EI fragmentation P(OH)2 + e⁻ → [OH]⁺ + P(OH) + 2e⁻ (gas phase)
functional: CCSD(T)//ωB97X-D3(BJ)
remark: not checked against measurements
thermochemical threshold energy at 0 K: 16.95 eV

the gas-phase dissociative ionization e⁻ + WOF4(OMe2) → WOF3(OMe2)⁺ + F + 2 e⁻
functional: r2SCAN-D4//ωB97X-D3(BJ)
remark: not checked against measurements
thermochemical threshold energy at 0 K: 12.51 eV

gas-phase dissociative electron attachment e⁻ + RhCp(C2H4) → Rh(C2H4) + Cp⁻
functional: B2GP-PLYP-D3(BJ)//ωB97X-D3(BJ)
remark: not checked against measurements
thermochemical threshold energy at 0 K: 1.66 eV

appearance of O⁺ from gaseous LaO(OH) under electron impact (co-products: La(OH) + 2 e⁻)
functional: CCSD(T)//ωB97X-D3(BJ)
remark: not checked against measurements
thermochemical threshold energy at 0 K: 20.63 eV

gas-phase dissociative electron attachment e⁻ + GeMe3I → GeMe3⁻ + I
functional: r2SCAN-D4//ωB97X-D3(BJ)
remark: not checked against measurements
thermochemical threshold energy at 0 K: 2.01 eV

dissociative electron attachment to gas-phase RuHCl yielding H⁻ and RuCl
functional: PBE0-D3(BJ)//ωB97X-D3(BJ)
remark: not checked against measurements; a ground state's spin is unsure
thermochemical threshold energy at 0 K: 1.77 eV

dissociative attachment of a free electron to OsH4 (gas phase, products OsH3⁻ and H)
functional: ωB97M-V//ωB97X-D3(BJ)
remark: not checked against measurements; a ground state's spin is unsure
thermochemical threshold energy at 0 K: 1.74 eV

the gas-phase ion-pair formation e⁻ + In(CF3) → In⁺ + CF3⁻ + e⁻
functional: CCSD(T)//ωB97X-D3(BJ)
remark: not checked against measurements
thermochemical threshold energy at 0 K: 6.46 eV

gas-phase dissociative ionization e⁻ + HfCp2Cl → HfCpCl + Cp⁺ + 2 e⁻
functional: B2GP-PLYP-D3(BJ)//ωB97X-D3(BJ)
remark: not checked against measurements; a ground state's spin is unsure
thermochemical threshold energy at 0 K: 12.94 eV

gas-phase dissociative ionization e⁻ + HfF2(NMe2) → HfF(NMe2)⁺ + F + 2 e⁻
functional: B2GP-PLYP-D3(BJ)//ωB97X-D3(BJ)
remark: not checked against measurements
thermochemical threshold energy at 0 K: 13.19 eV

gas-phase dissociative electron attachment e⁻ + Sb(SiMe3) → Sb + SiMe3⁻
functional: B2GP-PLYP-D3(BJ)//ωB97X-D3(BJ)
remark: not checked against measurements
thermochemical threshold energy at 0 K: 1.55 eV

gas-phase dissociative electron attachment e⁻ + ZnMe(OCH2CF3) → Zn(OCH2CF3)⁻ + CH3
functional: ωB97M-V//ωB97X-D3(BJ)
remark: not checked against measurements
thermochemical threshold energy at 0 K: 1.17 eV

gas-phase dissociative electron attachment e⁻ + AlMe(NH2)2 → AlMe(NH2) + NH2⁻
functional: PBE0-D3(BJ)//ωB97X-D3(BJ)
remark: not checked against measurements
thermochemical threshold energy at 0 K: 3.86 eV

gas-phase dissociative ionization e⁻ + Ru(allyl)Br(CO)3 → Ru(allyl)Br(CO)2⁺ + CO + 2 e⁻
functional: ωB97M-V//ωB97X-D3(BJ)
remark: not checked against measurements
thermochemical threshold energy at 0 K: 9.50 eV

formation of the SiH2⁺/Cl⁻ ion pair in electron collisions with free SiH2Cl molecules
functional: CCSD(T)//ωB97X-D3(BJ)
remark: not checked against measurements
thermochemical threshold energy at 0 K: 9.21 eV

the gas-phase dissociative electron attachment e⁻ + GaH(NMe2) → Ga(NMe2) + H⁻
functional: ωB97M-V//ωB97X-D3(BJ)
remark: not checked against measurements
thermochemical threshold energy at 0 K: 0.51 eV

EI fragmentation AsCl2(SH) + e⁻ → [SH]⁺ + AsCl2 + 2e⁻ (gas phase)
functional: PBE0-D3(BJ)//ωB97X-D3(BJ)
remark: not checked against measurements
thermochemical threshold energy at 0 K: 12.85 eV

EI fragmentation TiCl3(OH) + e⁻ → [OH]⁺ + TiCl3 + 2e⁻ (gas phase)
functional: r2SCAN-D4//ωB97X-D3(BJ)
remark: not checked against measurements
thermochemical threshold energy at 0 K: 17.57 eV

gas-phase dissociative electron attachment e⁻ + SiH3(OiPr) → SiH2(OiPr) + H⁻
functional: CCSD(T)//ωB97X-D3(BJ)
remark: not checked against measurements
thermochemical threshold energy at 0 K: 3.20 eV

Br⁻ formation from gas-phase InBr by electron attachment with loss of atomic In
functional: PBE0-D3(BJ)//ωB97X-D3(BJ)
remark: not checked against measurements
thermochemical threshold energy at 0 K: 0.60 eV

dissociative electron attachment to gas-phase TaFCl yielding F⁻ and TaCl
functional: PBE0-D3(BJ)//ωB97X-D3(BJ)
remark: not checked against measurements; includes a large, rough spin-orbit shift; a ground state's spin is unsure
thermochemical threshold energy at 0 K: 3.50 eV

EI fragmentation AlCl3(PH3) + e⁻ → [PH3]⁺ + AlCl3 + 2e⁻ (gas phase)
functional: ωB97M-V//ωB97X-D3(BJ)
remark: not checked against measurements
thermochemical threshold energy at 0 K: 10.58 eV

dissociative attachment of a free electron to HfOF (gas phase, products HfF⁻ and O)
functional: PBE0-D3(BJ)//ωB97X-D3(BJ)
remark: not checked against measurements
thermochemical threshold energy at 0 K: 7.08 eV

gas-phase DEA pathway of Sn(OH)3 with Sn(OH)2⁻ as the ionic fragment and OH as the neutral fragment
functional: B2GP-PLYP-D3(BJ)//ωB97X-D3(BJ)
remark: not checked against measurements
thermochemical threshold energy at 0 K: 1.22 eV